Calculated properties

According to PBEsol+D3, AgInGeS4 (space group I-4, tetragonal) has a hole mass (harmonic mean over directions) of 0.422 m_e.